First-principles data

We ran PBEsol on r²SCAN+rVV10 geometries on an unsupported (100) nanosheet of 8 cation layers taken from cubic rock-salt GaN (Fm-3m) (2×2 cell, with 2 HF taken up on each face per 36 Å² cell) (remark: not checked against measurements; the film left that phase as it relaxed, and what it became depends on the search; sensitive to the arrangement of H) and found that its absolute difference in E_vac between the top and bottom surfaces is 0.01 eV.

When Mg_Zn–Li_Zn in monoclinic InGaZnO4 (P2/m) (Ga and Zn ordered in rows, charge 0, spin 1/2, about C1 symmetry, nucleus: Ga with 4 O at 1.84 to 1.88 Å, 2.65 Å from the atom with the most spin) is calculated with r²SCAN on HSE06 geometries (remark: the isotropic part lacks core polarization; in a test radical the isotropic part was over 25% off the all-electron value), the ⁶⁹Ga isotropic hyperfine coupling is -31.9 MHz and the ⁶⁹Ga anisotropic hyperfine parameter b (A∥ = a + 2b) is -0.38 MHz.